| formula | symmetry | theory | result |
|---|---|---|---|
| CaAg2S2 | P-3m1 | PBEsol+D3(BJ) | electron effective mass m* 0.17 m₀ |
| La2Ni3Ge | P-6m2 | MACE-MPA-0 (machine-learned potential) | wavenumber of the lowest-lying optical phonon at the Brillouin zone centre (negative if imaginary) 71.01 1/cm |